Simulation summary

At the DFT-r2SCAN level, an O atom (bonded to 3 Ga at 1.84 to 1.89 Å) in InGaZnO4 (amorphous, quench rate = 3 K/ps) (defect-free, quenched sample 7) (remark: such values missed their lab check; a learned potential made the glass) shows a C_Q (e²qQ/h) of ¹⁷O of 5.06 MHz and an EFG asymmetry parameter η of 0.31.